DFT (PBEsol) predicts that Sr2LuIn3O8 (R-3m) has a harmonic mean of the directional hole effective masses of 2.005 mₑ, a Hill-averaged shear modulus GH of 31.08 GPa, a VRH Young's modulus of 86.02 GPa, an elastic tensor component C11 of 178.5 GPa and an elastic tensor component C12 of 103.6 GPa.
DFT (r2SCAN) gives LaZrNO2 (Pmma, No. 51) (in the unit cell of LaTiNO2) (remark: doubtful) a harmonic mean of the directional hole effective masses of 0.570 mₑ.
DFT-LDA gives C12H12N2O2 (P-1, No. 2) (pressure: 3 GPa) (remark: doubtful) a harmonic mean of the directional hole effective masses of 2.278 mₑ.
DFT (PBEsol) predicts that Tl2GeClBr5 (I4mm, No. 107) (remark: doubtful) has a harmonic mean of the directional hole effective masses of 0.977 mₑ.
vdW-DF2 predicts that monoclinic CBr4 (C2/c) (at 4 GPa) has a harmonic mean of the directional hole effective masses of 3.523 mₑ.
rVV10 gives C18H4Cl4P4S4 (P-1, No. 2) (remark: doubtful: the cells may differ in a second way, such as a distortion that only some of them made, so their differences needn't come from the stated change) a harmonic mean of the directional hole effective masses of 2.129 mₑ.
DFT (r2SCAN) gives CaSi4O4 (I4_1/amd, No. 141) a harmonic mean of the directional hole effective masses of 0.930 mₑ.
DFT-LDA predicts that carbon dioxide (CO2) (Pbcn, No. 60) (remark: doubtful) has a harmonic mean of the directional hole effective masses of 3.711 mₑ.
HSE06+D3(BJ) gives C7H3ClN2O2 (P-1) (at 4.5 GPa) (remark: doubtful) a harmonic mean of the directional hole effective masses of 3.434 mₑ.
DFT (r2SCAN) gives K2CdSiTe4 (Fmm2, No. 42) (+1.5% biaxial strain parallel to (010)) a harmonic mean of the directional hole effective masses of 0.650 mₑ, a ΔE vs. the undeformed cell of 2.093 meV per atom and an average in-plane normal stress (+ tensile, − compressive) of 0.649 GPa.
r2SCAN+D3(BJ) predicts that SbAs3Se6 (P2_1/m, No. 11) (+1.6% uniaxial deformation along [100], cell otherwise fixed) has a harmonic mean of the directional hole effective masses of 0.539 mₑ, a ΔE vs. the undeformed cell of 0.782 meV per atom and a uniaxial stress σ (positive in tension) of 0.661 GPa.
r2SCAN+D3(BJ) gives ZrTiSnS6 (R-3, No. 148) (R-3 ordering, 100% unlike pairs) a harmonic mean of the directional hole effective masses of 0.763 mₑ and an energy per atom referenced to the R3 atomic arrangement of 0.033 meV per atom.